Computed values

According to DFT-r2SCAN, intermetallic Nb2In5 [P4/mbm] (slab: large) has an adsorption energy of H by r2SCAN of -0.29 eV, an adsorption energy of N by r2SCAN of -0.52 eV and an adsorption energy of H less that of N by r2SCAN of 0.23 eV.
According to DFT-r2SCAN, Ca8Cu2O9 (calcium copper oxide) [C2/m] has a magnetic moment of 0.00 μB/atom.
According to rev-vdW-DF2, Si15As16P2S15 [P1] has a volume of 22.9 Å³/atom.
At the DFT-r2SCAN level, LiAgCu2HfTe2S2 [Cmm2] shows a bulk modulus of 41 GPa.
According to r2SCAN+rVV10, Mg5Sn3P6Te2 [I-43m] has a bulk modulus of 57 GPa.
According to DFT-r2SCAN, Ag2BiCuAl4O12 [P-1] (remark: the magnetic order is undecided) has a largest atomic moment of 1.03 μB, a magnetisation of 0.12 T and a lead of parallel spins over the best other order of 0.0 meV per magnetic atom.
At the DFT-r2SCAN level, a (210)-oriented surface of BiP7 (bismuth phosphide) [P2_13] (remark: perhaps lowered by a distortion) shows a surface energy of 0.25 J/m2.
At the DFT-r2SCAN level, the (10-2) Cs2GaAlSe3S surface [C2/c] (remark: perhaps lowered by a distortion) shows a surface energy of 0.34 J/m2.
At the DFT-r2SCAN level, the (11-23) surface of V5Mn4Fe [R-3m] shows a surface energy of 2.48 J/m2.
According to DFT-r2SCAN, intermetallic Ba2Zr2Ru7 [P-3m1] has a density of 7.83 g/cm³ and a cohesive energy of 5.40 eV/atom.
At the HSEsol level, Pb3Pt2Sn3O16 [P2] shows a calculated least direct gap of 1.63 eV, a calculated band gap with spin-orbit coupling of 1.44 eV, a density of 9.47 g/cm³ and an energy above competing phases of 49 meV/atom.
According to DFT-HSE06, Cu2Ta4O11 (copper tantalum oxide) [C2/c] has a calculated least direct gap of 2.97 eV, a calculated band gap with spin-orbit coupling of 2.66 eV, a density of 8.18 g/cm³ and an energy above competing phases of 22 meV/atom.